DFT results

According to DFT (r2SCAN), Ti3Rh6FeCo2 (C2/m) (remark: not the ground state; doubtful: it relaxed to a cell whose proportions differ from the given one's by over 8%) has a net magnetization of 0.7 μB/atom.
According to DFT (LDA), Nb3CrAl2C2 (P3m1) has a density of states within about 0.2 eV of the Fermi energy of 0.440 states/eV per atom.
According to hybrid DFT (HSE06), Bi substituting for Ca (12-fold site) in Ca2AsH (Cmcm) (1 in 16) (remark: doubtful: it includes the strain energy of another functional's geometry) has a ΔE_sub of 3.3 eV.
At the PET-OMat-S (machine-learned potential) level, a Ca5LaN4(010) slab (C2/m) (thickness t = 5.4 Å) shows a surface energy of 0.9 J/m².